Q: What does RPBE//r2SCAN+rVV10 give for the etch step (*O)SiF3 + HCl(g) → *OH + SiClF3(g) (HCl breaking the last Si-O back bond; once the site has reacted with 2 HF) on amorphous SiO₂ surface with an OH density of 4.1 nm⁻² (1.45 nm² cell, Si site starting with 1.57, 1.57 and 1.57 Å bonds to F and one 1.59 Å bond to O) (remark: not checked against measurements; a better way to the gas may need less; one patch of a glass that a learned potential made; one site of one small amorphous model; the surface is metastable, as it has a lower form)?
A: The energy of the desorbed gaseous product relative to its adsorbed state is -0.03 eV.

Q: What does HSE06-D3(BJ)//r2SCAN+rVV10 give for the reaction GeH2* → Ge* + H2(g) (elimination from an adsorbed fragment; the group's H leaves with one of its own H atoms) bridging neighbouring atoms of two dimers in one row (Si and Si) on otherwise clean Si(001)-2×1 (2.36 nm² cell) (remark: not checked against measurements; a state with two lone dangling bonds may have a lower, spin-polarized form; includes a rearrangement after desorption)?
A: The energy needed to release the adsorbed product into the gas phase is -0.52 eV.